## amorphous Si2N2O surface with 1.7 nm⁻² NH2, 3.4 nm⁻² OH and 3.4 nm⁻² NH, recoil ejection of Si(OH) from the surface, outward-normal kick to Si(OH) (1× Si-O, 2× Si-N surface bonds, Si at −2.26 Å relative to the highest atom), 1.18 nm² cell area, 0 K, one trajectory, 21.47 eV recoil, fragment comprising the kicked atoms and ligands that remained bound to them, less any that dissociated
r2SCAN molecular dynamics results
remark: a learned potential made the glass
magnetic moment within the departing fragment's atomic spheres (at 5.66 fs): 0.00 μB
magnetic moment within the departing fragment's atomic spheres (at 11.49 fs): 0.00 μB
magnetic moment within the departing fragment's atomic spheres (at 18.41 fs): 0.00 μB
magnetic moment within the departing fragment's atomic spheres (at 27.08 fs): 0.41 μB
magnetic moment within the departing fragment's atomic spheres (at 37.86 fs): 0.44 μB
magnetic moment within the departing fragment's atomic spheres (at 51.86 fs): 0.44 μB

## reconstructed amorphous SiO2 with OH, plus 2.8 HF per nm², recoil ejection of SiF2 from the surface, single trajectory, 20.83 eV kick to the whole SiF2 group along the outward normal (2 Si-O surface bonds, Si 3.09 Å below the topmost atom), 1.45 nm² cell at 0 K, fragment taken as the kicked atoms with the ligands they carried, less any lost on the way
r2SCAN molecular dynamics results
remark: a learned potential made the glass
magnetic moment within the departing fragment's atomic spheres (at 6.9 fs): 0.00 μB
magnetic moment within the departing fragment's atomic spheres (at 13.7 fs): 0.00 μB
magnetic moment within the departing fragment's atomic spheres (at 22.53 fs): 0.00 μB
magnetic moment within the departing fragment's atomic spheres (at 32.47 fs): 0.00 μB
magnetic moment within the departing fragment's atomic spheres (at 45.17 fs): 0.00 μB
magnetic moment within the departing fragment's atomic spheres (at 63.17 fs): 0.00 μB

## Si0.5Ge0.5(100) with Si–Ge dimers carrying OH on the Si and H on the Ge, the Si end alternating from side to side along the row, recoil ejection of GeH from the surface, single trajectory, 8.597 eV kick to the whole GeH group along the outward normal (3 Ge-Si surface bonds, Ge 2.14 Å below the topmost atom), 1.22 nm² cell at 0 K, fragment taken as the kicked atoms with the ligands they carried, less any lost on the way
r2SCAN molecular dynamics results
magnetic moment within the departing fragment's atomic spheres (at 149.59 fs): 0.70 μB
magnetic moment within the departing fragment's atomic spheres (at 193.55 fs): 0.76 μB

## initially bare Al(110), then modified (added Br: 2.2 per nm²), recoil ejection of Br from the surface, kick along the outward normal to the Br atom, which has 1 Br-Al bond to the surface and is outermost, 0.90 nm² cell at 0 K, one trajectory after a recoil of 3.346 eV, the departing fragment being the kicked atoms with any ligands that hung on them, less any that have broken away
r2SCAN molecular dynamics results
magnetic moment within the departing fragment's atomic spheres (at 290.59 fs): 0.00 μB

## fluorinated m-ZrO2(-111) (18.0 F/nm²), recoil ejection of ZrF from the surface, outward-normal kick to ZrF (3× Zr-O, 4× Zr-F surface bonds, Zr at −1.80 Å relative to the highest atom), 1.33 nm² cell area, 0 K, one trajectory, 15.45 eV recoil, fragment comprising the kicked atoms and ligands that remained bound to them, less any that dissociated
r2SCAN molecular dynamics results
magnetic moment within the departing fragment's atomic spheres (at 98.34 fs): 0.00 μB
magnetic moment within the departing fragment's atomic spheres (at 119.46 fs): 0.00 μB
magnetic moment within the departing fragment's atomic spheres (at 143.12 fs): 0.00 μB
magnetic moment within the departing fragment's atomic spheres (at 166.72 fs): 0.00 μB
magnetic moment within the departing fragment's atomic spheres (at 194.8 fs): 0.00 μB

## MgO(100) slab, bare before O was replaced by 2 F at 8.5 per nm², recoil ejection of MgF from the surface, kick along the outward normal to the group MgF as a whole with ligands that it shared with its neighbours, which has 3 Mg-F, 1 Mg-O and 1 F-Mg bonds to the surface and whose Mg is outermost, 1.41 nm² cell at 0 K, one trajectory after a recoil of 9.7 eV, the departing fragment being the kicked atoms with any ligands that hung on them, less any that have broken away
r2SCAN molecular dynamics results
magnetic moment within the departing fragment's atomic spheres (at 99.52 fs): 0.00 μB